DFT results

Task: estimate the SCAN+rVV10 result for monoclinic ZrTeSe₄ (P2/m).
Answer: lowest photon energy hν with α ≥ 10 μm⁻¹ 1.398 eV, optical reflectance for 589 nm light 46.58 %, n(589 nm) 3.766, optical extinction coefficient at a wavelength of 589 nm 2.342, n(193 nm) 1.119 and optical extinction coefficient at a wavelength of 193 nm 1.586

Q: What does r2SCAN give for HgZn4STe4 (F222)?
A: The lowest photon energy hν with α ≥ 10 μm⁻¹ is 1.993 eV, the optical reflectance for 589 nm light is 28.72 %, the n(589 nm) is 3.198, the optical extinction coefficient at a wavelength of 589 nm is 0.569, the n(193 nm) is 1.857 and the optical extinction coefficient at a wavelength of 193 nm is 2.284.

Q: What does r2SCAN give for monoclinic Ag₃Sc₂AlO₆ (C2/m)?
A: The lowest photon energy hν with α ≥ 10 μm⁻¹ is 3.230 eV, the optical reflectance for 589 nm light is 18.25 %, the n(589 nm) is 2.492, the optical extinction coefficient at a wavelength of 589 nm is 0.000, the n(193 nm) is 1.401 and the optical extinction coefficient at a wavelength of 193 nm is 0.993.

Task: estimate the HSE06 result for zinc blende GaN.
Answer: lowest photon energy hν with α ≥ 10 μm⁻¹ 4.694 eV, optical reflectance for 589 nm light 14.32 %, n(589 nm) 2.218, optical extinction coefficient at a wavelength of 589 nm 0.000, n(193 nm) 2.642 and optical extinction coefficient at a wavelength of 193 nm 0.386
Experiment gives it a refractive index of 2.3 (zinc blende, infrared).

Task: estimate the DD-RSH-CAM result for orthorhombic BaO₂ (Pnma).
Answer: lowest photon energy hν with α ≥ 10 μm⁻¹ 7.105 eV, optical reflectance for 589 nm light 6.429 %, n(589 nm) 1.679, optical extinction coefficient at a wavelength of 589 nm 0.000, n(193 nm) 1.913 and optical extinction coefficient at a wavelength of 193 nm 0.003
As measured, BaO2 (I4/mmm) has a refractive index of 1.775 (at 589 nm, middle principal value).

Q: What does r2SCAN give for trigonal Ba₃AsPS₈ (P3m1)?
A: The lowest photon energy hν with α ≥ 10 μm⁻¹ is 3.518 eV, the optical reflectance for 589 nm light is 18.30 %, the n(589 nm) is 2.495, the optical extinction coefficient at a wavelength of 589 nm is 0.013, the n(193 nm) is 2.289 and the optical extinction coefficient at a wavelength of 193 nm is 1.679.

Q: What does HSE06 give for monoclinic Ag₄Cd₂SiGeS₈ (Pm)?
A: The lowest photon energy hν with α ≥ 10 μm⁻¹ is 3.525 eV, the optical reflectance for 589 nm light is 18.92 %, the n(589 nm) is 2.540, the optical extinction coefficient at a wavelength of 589 nm is 0.006, the n(193 nm) is 2.408 and the optical extinction coefficient at a wavelength of 193 nm is 1.415.

Task: estimate the TPSSh result for orthorhombic Sb₄SiSe₄S₄ (Imm2).
Answer: lowest photon energy hν with α ≥ 10 μm⁻¹ 2.119 eV, optical reflectance for 589 nm light 36.57 %, n(589 nm) 4.007, optical extinction coefficient at a wavelength of 589 nm 0.450, n(193 nm) 1.345 and optical extinction coefficient at a wavelength of 193 nm 2.158

Q: What does PBEsol give for SrYCuSeTe2 (Cmcm)?
A: The lowest photon energy hν with α ≥ 10 μm⁻¹ is 2.137 eV, the optical reflectance for 589 nm light is 35.71 %, the n(589 nm) is 3.917, the optical extinction coefficient at a wavelength of 589 nm is 0.442, the n(193 nm) is 1.700 and the optical extinction coefficient at a wavelength of 193 nm is 2.292.

Task: estimate the M06-SX result for monoclinic Sn₄SeS₃ (Cm).
Answer: lowest photon energy hν with α ≥ 10 μm⁻¹ 1.839 eV, optical reflectance for 589 nm light 51.02 %, n(589 nm) 5.643, optical extinction coefficient at a wavelength of 589 nm 1.400, n(193 nm) 1.138 and optical extinction coefficient at a wavelength of 193 nm 2.356

Q: What does PBEsol give for Li5CuO4 (C2/m)?
A: The lowest photon energy hν with α ≥ 10 μm⁻¹ is 1.580 eV, the optical reflectance for 589 nm light is 27.19 %, the n(589 nm) is 2.033, the optical extinction coefficient at a wavelength of 589 nm is 1.403, the n(193 nm) is 1.492 and the optical extinction coefficient at a wavelength of 193 nm is 0.744.

Q: What does r2SCAN give for tetragonal Ca₄GeTe₅ (I4)?
A: The lowest photon energy hν with α ≥ 10 μm⁻¹ is 2.357 eV, the optical reflectance for 589 nm light is 29.77 %, the optical extinction coefficient at a wavelength of 589 nm is 0.008, the n(193 nm) is 1.576 and the optical extinction coefficient at a wavelength of 193 nm is 2.006.

Task: estimate the r2SCAN result for Sr3TaNbO8 (R3m).
Answer: lowest photon energy hν with α ≥ 10 μm⁻¹ 5.710 eV, optical reflectance for 589 nm light 10.58 %, n(589 nm) 1.964, optical extinction coefficient at a wavelength of 589 nm 0.000 and n(193 nm) 2.573

Task: estimate the MN15-L result for monoclinic YMoN₃ (C2/c).
Answer: lowest photon energy hν with α ≥ 10 μm⁻¹ 2.777 eV, optical reflectance for 589 nm light 26.21 %, n(589 nm) 3.098, optical extinction coefficient at a wavelength of 589 nm 0.000, n(193 nm) 2.223 and optical extinction coefficient at a wavelength of 193 nm 1.607

Task: estimate the B3PW91 result for orthorhombic PbCaZnS₃ (Cmcm).
Answer: lowest photon energy hν with α ≥ 10 μm⁻¹ 3.861 eV, optical reflectance for 589 nm light 20.02 %, n(589 nm) 2.619, optical extinction coefficient at a wavelength of 589 nm 0.000, n(193 nm) 2.008 and optical extinction coefficient at a wavelength of 193 nm 2.347

Task: estimate the r2SCAN result for Ga2Al2BP5 (Cm).
Answer: lowest photon energy hν with α ≥ 10 μm⁻¹ 3.446 eV, optical reflectance for 589 nm light 28.51 %, n(589 nm) 3.290, optical extinction coefficient at a wavelength of 589 nm 0.043, n(193 nm) 1.702 and optical extinction coefficient at a wavelength of 193 nm 3.048

Q: What does HSE06 give for monoclinic FeTaO₄ (C2/m)?
A: The lowest photon energy hν with α ≥ 10 μm⁻¹ is 4.603 eV, the optical reflectance for 589 nm light is 12.50 %, the n(589 nm) is 2.094, the optical extinction coefficient at a wavelength of 589 nm is 0.000, the n(193 nm) is 2.175 and the optical extinction coefficient at a wavelength of 193 nm is 0.792.

Q: What does Hartree-Fock give for tetragonal CdZn₄O₅ (I4̄)?
A: The lowest photon energy hν with α ≥ 10 μm⁻¹ is 10.42 eV, the optical reflectance for 589 nm light is 4.936 %, the n(589 nm) is 1.571, the optical extinction coefficient at a wavelength of 589 nm is 0.000, the n(193 nm) is 1.641 and the optical extinction coefficient at a wavelength of 193 nm is 0.000.

Task: estimate the r2SCAN+D3(BJ) result for orthorhombic Ca₂MgS₃ (Immm).
Answer: lowest photon energy hν with α ≥ 10 μm⁻¹ 4.144 eV, optical reflectance for 589 nm light 16.26 %, n(589 nm) 2.352, optical extinction coefficient at a wavelength of 589 nm 0.000, n(193 nm) 2.627 and optical extinction coefficient at a wavelength of 193 nm 1.347

Task: estimate the vdW-DF2 result for monoclinic V₂Se₃SH₂ (Pm).
Answer: lowest photon energy hν with α ≥ 10 μm⁻¹ 1.600 eV, optical reflectance for 589 nm light 52.28 %, n(589 nm) 5.001, optical extinction coefficient at a wavelength of 589 nm 2.430, n(193 nm) 0.922 and optical extinction coefficient at a wavelength of 193 nm 1.038

Task: estimate the HSE12 result for tetragonal InSb₂O₄Cl (P4/mmm).
Answer: lowest photon energy hν with α ≥ 10 μm⁻¹ 4.391 eV, optical reflectance for 589 nm light 15.81 %, n(589 nm) 2.320, optical extinction coefficient at a wavelength of 589 nm 0.000, n(193 nm) 2.952 and optical extinction coefficient at a wavelength of 193 nm 1.222

Task: estimate the MVS result for monoclinic KAlSe₂ (C2/c).
Answer: lowest photon energy hν with α ≥ 10 μm⁻¹ 4.909 eV, optical reflectance for 589 nm light 11.00 %, n(589 nm) 1.992, optical extinction coefficient at a wavelength of 589 nm 0.000, n(193 nm) 2.572 and optical extinction coefficient at a wavelength of 193 nm 1.126

Task: estimate the SCAN+rVV10 result for rhombohedral WTeO₆ (R3̄).
Answer: lowest photon energy hν with α ≥ 10 μm⁻¹ 3.185 eV, optical reflectance for 589 nm light 19.45 %, n(589 nm) 2.578, optical extinction coefficient at a wavelength of 589 nm 0.000, n(193 nm) 1.270 and optical extinction coefficient at a wavelength of 193 nm 1.228

Task: estimate the PBEsol result for BeAg2SiSe4 (I-4).
Answer: lowest photon energy hν with α ≥ 10 μm⁻¹ 2.308 eV, optical reflectance for 589 nm light 31.28 %, n(589 nm) 3.525, optical extinction coefficient at a wavelength of 589 nm 0.206, n(193 nm) 2.038 and optical extinction coefficient at a wavelength of 193 nm 1.947